DFT results

DFT (r2SCAN) run on TbZn3 in Pnma finished: average DOS within approximately ±0.4 eV of the Fermi level = 0.604 states/eV per atom, spin polarization near the Fermi level = -38.81 %, largest local magnetic moment (spin contribution) = 5.933 μ_B
r2SCAN+SOC run on intermetallic TiIrRhIn in I4̄m2 finished: average DOS within approximately ±0.4 eV of the Fermi level = 0.321 states/eV per atom
HISS run on strontium palladium zinc silicide (Sr₂Pd₃ZnSi₄) in P4̄m2, As_Si center (site 2 of 3), 5% As substitution finished: average DOS within approximately ±0.4 eV of the Fermi level = 0.301 states/eV per atom
mBEEF run on ordered CaY₂Al₀.₅Ga₀.₅O in I4/mmm finished: average DOS within approximately ±0.4 eV of the Fermi level = 0.431 states/eV per atom, E_mix (ref. CaY₂AlO and CaY₂GaO, both P4/mmm) = 0.096 meV/atom
DFT-PBEsol run on intermetallic AuCuIn₄ in P4/mmm finished: average DOS within approximately ±0.4 eV of the Fermi level = 0.349 states/eV per atom
DFT-PBEsol run on hafnium molybdenum silicide (Hf₅MoSi₄) in P4/m, neutral Moᵢ center, supercell size: 30 atoms finished: average DOS within approximately ±0.4 eV of the Fermi level = 0.479 states/eV per atom
DFT (LDA) run on Y8PTe4Se3 in R-3m finished: average DOS within approximately ±0.4 eV of the Fermi level = 0.393 states/eV per atom
DFT-PBEsol run on calcium yttrium nickel arsenide (CaYNi₂As₂) in P6₃/mmc finished: average DOS within approximately ±0.4 eV of the Fermi level = 0.557 states/eV per atom
DFT-PBEsol run on intermetallic CaRu₄Sn₆ in I4̄2m finished: average DOS within approximately ±0.4 eV of the Fermi level = 0.697 states/eV per atom
DFT-PBEsol run on WMo5N6 in R32, neutral W vacancy, 48-atom cell finished: average DOS within approximately ±0.4 eV of the Fermi level = 0.487 states/eV per atom
MS0 run on intermetallic SrCa₃Mg in Pm3̄m, Zn_Mg center, site fraction 1/6 finished: average DOS within approximately ±0.4 eV of the Fermi level = 0.963 states/eV per atom
r2SCAN+rVV10 run on strontium hafnium platinum germanide (Sr₂HfPt₄Ge₃) in C222 finished: average DOS within approximately ±0.4 eV of the Fermi level = 0.548 states/eV per atom
r2SCAN+rVV10 run on FePt3Ni8 in P2/m, neutral Ni vacancy (site 1 of 5), 24-atom cell finished: average DOS within approximately ±0.4 eV of the Fermi level = 0.978 states/eV per atom, spin polarization near the Fermi level = -65.91 %, cell spin magnetic moment = 20.82 μ_B, largest local magnetic moment (spin contribution) = 3.325 μ_B
DFT (r2SCAN) run on intermetallic Sc₅Cu₂ in C2/c, neutral Cu_Sc center (next to 2 Cu), supercell size: 28 atoms finished: average DOS within approximately ±0.4 eV of the Fermi level = 0.897 states/eV per atom
SCAN run on VTaCSe₂, Br_Se center (next to 3 Ta) in a sheet, 25% Br substitution finished: average DOS within approximately ±0.4 eV of the Fermi level = 0.359 states/eV per atom
DFT-PBEsol run on ordered Ta₀.₈₇₅Nb₀.₁₂₅C in P2/m, neutral V_Ta center (site 3 of 5), supercell size: 32 atoms finished: average DOS within approximately ±0.4 eV of the Fermi level = 0.297 states/eV per atom
SOGGA run on RuPb2 in P42/mnm finished: average DOS within approximately ±0.4 eV of the Fermi level = 0.511 states/eV per atom
r2SCAN+D3(BJ)+SOC run on zirconium tantalum tungsten carbide (ZrTaW₂C₄) in P2₁/m finished: average DOS within approximately ±0.4 eV of the Fermi level = 0.235 states/eV per atom
r2SCAN+D3(BJ) run on ordered TiPtSe₂.₅Te₁.₅ in P3m1, neutral V_Se center (site 1 of 5), supercell size: 36 atoms finished: average DOS within approximately ±0.4 eV of the Fermi level = 0.400 states/eV per atom, spin polarization near the Fermi level = 24.40 %, cell spin magnetic moment = 2.334 μ_B, largest local magnetic moment (spin contribution) = 0.708 μ_B
DFT-PBEsol run on ytterbium magnesium germanide (YbMgGe) in Pnma, neutral Mg_Ge center, supercell size: 24 atoms finished: average DOS within approximately ±0.4 eV of the Fermi level = 4.223 states/eV per atom
DFT-PBEsol run on magnesium rhodium bismuth oxide (MgRh₂BiO₆) in R3, C_O center (3-fold site), site fraction 1/24 finished: average DOS within approximately ±0.4 eV of the Fermi level = 0.297 states/eV per atom
DFT (r2SCAN) run on strontium nickel gallium germanide (Sr₂Ni₄GaGe) in P2₁/m finished: average DOS within approximately ±0.4 eV of the Fermi level = 0.451 states/eV per atom
OFR2 run on platinum nickel selenide (Pt₃NiSe₈) in R3̄m finished: average DOS within approximately ±0.4 eV of the Fermi level = 0.224 states/eV per atom
vdW-DF2 run on intermetallic ScAgCuIn in F4̄3m finished: average DOS within approximately ±0.4 eV of the Fermi level = 0.397 states/eV per atom
MS0 run on CaPt3PdB in P6/mmm, neutral B vacancy, 36-atom cell finished: average DOS within approximately ±0.4 eV of the Fermi level = 0.487 states/eV per atom
DFT-PBEsol run on intermetallic FeRh₃Al₂ in P4/mmm, Ni_Fe center, site fraction 1/4 finished: average DOS within approximately ±0.4 eV of the Fermi level = 0.516 states/eV per atom, spin polarization near the Fermi level = -46.13 %, cell spin magnetic moment = 13.86 μ_B, largest local magnetic moment (spin contribution) = 3.228 μ_B
vdW-DF-C09 run on intermetallic W₅MoIr₅Cu in Pm, neutral V_W center (site 1 of 5), supercell size: 24 atoms finished: average DOS within approximately ±0.4 eV of the Fermi level = 0.742 states/eV per atom
vdW-DF3-opt2 run on Ti4Fe3Ni in Pmmm, Ta substituting for Ti (next to 8 Fe), 1 in 16 finished: average DOS within approximately ±0.4 eV of the Fermi level = 0.865 states/eV per atom
r2SCAN+SOC run on intermetallic Ag₁₂Ga₃Sn in P4/mmm (remark: doubtful) finished: average DOS within approximately ±0.4 eV of the Fermi level = 0.333 states/eV per atom
rMS-RPBEl run on MgZr3Rh4 in R-3m finished: average DOS within approximately ±0.4 eV of the Fermi level = 0.747 states/eV per atom
r2SCAN+rVV10 run on intermetallic CaTi₂Ga₄ in I4/mmm, neutral Gaᵢ center, supercell size: 28 atoms finished: average DOS within approximately ±0.4 eV of the Fermi level = 0.619 states/eV per atom
DFT-PBEsol run on Au3O4 in P21/c, Ag substituting for Au (site 2 of 2), 1 in 12 finished: average DOS within approximately ±0.4 eV of the Fermi level = 0.348 states/eV per atom